Simulation summary

We ran HSE06 with spin-orbit coupling on half-Heusler BiMgLi and found that its excess of the least direct gap over the band gap by HSE06 with spin-orbit coupling is 0.00 eV and its narrowing of HSE06's band gap by spin-orbit coupling is 0.64 eV. We ran HSE06 with spin-orbit coupling on α-cesium lead iodide and found that its excess of the least direct gap over the band gap by HSE06 with spin-orbit coupling is 0.00 eV and its narrowing of HSE06's band gap by spin-orbit coupling is 1.36 eV. We ran HSE06 with spin-orbit coupling on SrBi2Te4 in R-3m and found that its excess of the least direct gap over the band gap by HSE06 with spin-orbit coupling is 0.00 eV and its narrowing of HSE06's band gap by spin-orbit coupling is 1.01 eV. We ran HSE06 with spin-orbit coupling on Bi2CaTe2Se2 in R-3m and found that its excess of the least direct gap over the band gap by HSE06 with spin-orbit coupling is 0.00 eV and its narrowing of HSE06's band gap by spin-orbit coupling is 1.01 eV. We ran HSE06 with spin-orbit coupling on Cd3Lu2S6 in C2/m and found that its excess of the least direct gap over the band gap by HSE06 with spin-orbit coupling is 0.00 eV and its narrowing of HSE06's band gap by spin-orbit coupling is 0.00 eV. We ran HSE06 with spin-orbit coupling on HgNa4Sb2 in R-3m and found that its excess of the least direct gap over the band gap by HSE06 with spin-orbit coupling is 0.24 eV and its narrowing of HSE06's band gap by spin-orbit coupling is 0.21 eV. When ScBiK2Te4 in R-3m is calculated with HSE06 with spin-orbit coupling, the excess of the least direct gap over the band gap by HSE06 with spin-orbit coupling is 0.00 eV and the narrowing of HSE06's band gap by spin-orbit coupling is 1.08 eV. We ran HSE06 with spin-orbit coupling on Ta2I7Br in Cm and found that its excess of the least direct gap over the band gap by HSE06 with spin-orbit coupling is 0.00 eV and its narrowing of HSE06's band gap by spin-orbit coupling is 0.20 eV.